- Ni8Te in #139: r²SCAN+rVV10 density 9.70 g/cm³, cohesive energy 4.58 eV/atom, states at Fermi level 1.118 per eV per atom
- La2NiPtO6 in P21/c: DFT-PBE density 8.18 g/cm³, energy above competing phases 13 meV/atom, cohesive energy 5.81 eV/atom
- ReO2 in P21/c, no spin: DFT-r2SCAN density 11.53 g/cm³, cohesive energy 5.96 eV/atom, states at Fermi level 0.397 per eV per atom [experiment: ReO2 (orthorhombic, Pbcn): density = 11.4 g/cm³ (high-temperature form)]
- Fe3(OH)F5 in P1: r²SCAN+U density 4.04 g/cm³, energy above competing phases 50 meV/atom
- NaBC5 in #44: DFT-r2SCAN density 2.04 g/cm³, energy above competing phases -65 meV/atom, cohesive energy 6.59 eV/atom, states at Fermi level 0.00 per eV per atom
- Zr2AsTe2 in #166: r²SCAN+D4 density 6.42 g/cm³, energy above competing phases -16 meV/atom, states at Fermi level 0.34 per eV per atom
- SiO2 in I-4m2: DFT-PBEsol density 1.58 g/cm³ [experiment: SiO2 (hexagonal quartz-like): density = 2.65 g/cm³]
- YSc4Si3 in P-31m: DFT-PBE density 3.51 g/cm³, energy above competing phases 37 meV/atom, cohesive energy 5.02 eV/atom, states at Fermi level 0.69 per eV per atom
- lanthanum copper oxyselenide in #129: DFT-PBE density 6.72 g/cm³, cohesive energy 5.38 eV/atom
- K2Au3 in R-3m: DFT-r2SCAN density 8.13 g/cm³, cohesive energy 2.74 eV/atom, states at Fermi level 0.30 per eV per atom
- Fe2SrSi2O8 in #147: r²SCAN+U density 3.36 g/cm³, energy above competing phases 37 meV/atom
- GaPdHf in #190: DFT-PBE density 11.27 g/cm³, energy above competing phases -51 meV/atom, cohesive energy 4.96 eV/atom, states at Fermi level 0.38 per eV per atom
- BeIrCe in #12: DFT-r2SCAN density 10.06 g/cm³, energy above competing phases 92 meV/atom, cohesive energy 5.52 eV/atom, states at Fermi level 0.63 per eV per atom
- TaI4 in Cmc21: r²SCAN+rVV10 density 6.29 g/cm³, energy above competing phases 13 meV/atom, cohesive energy 3.35 eV/atom
- La6Pb2C in Fm-3m: r²SCAN+rVV10 density 7.75 g/cm³, cohesive energy 4.89 eV/atom
- ZrCo2Si2 in I4/mmm: DFT-PBE density 6.50 g/cm³, energy above competing phases -39 meV/atom, cohesive energy 5.88 eV/atom, states at Fermi level 0.50 per eV per atom
- AuLaS2 in #14: DFT-r2SCAN density 6.10 g/cm³, cohesive energy 4.90 eV/atom
- ScYSeS in #160: DFT-PBE density 4.87 g/cm³, energy above competing phases 1 meV/atom, cohesive energy 5.33 eV/atom, states at Fermi level 0.43 per eV per atom
- CuPN2 in #131: DFT-PBE density 4.70 g/cm³, energy above competing phases 175 meV/atom, cohesive energy 4.39 eV/atom
- AsNS2F6 in C2/m: rev-vdW-DF2 density 2.78 g/cm³, energy above competing phases 60 meV/atom [experiment: density = 2.66 g/cm³ (monoclinic, single crystal, 293 K, X-ray density, X-ray diffraction)]
- Ni2VSi in Fm-3m: DFT-r2SCAN density 7.21 g/cm³, energy above competing phases 139 meV/atom, cohesive energy 5.04 eV/atom, states at Fermi level 0.68 per eV per atom
- NbSeSCl2 in #12: r²SCAN+rVV10 density 4.04 g/cm³, energy above competing phases 1 meV/atom, cohesive energy 4.26 eV/atom
- LaAuO6Se in #2: r²SCAN+rVV10 density 6.19 g/cm³, cohesive energy 4.58 eV/atom
- CuAgTl2F6 in #225: r²SCAN+rVV10 density 7.74 g/cm³, energy above competing phases 12 meV/atom, cohesive energy 3.54 eV/atom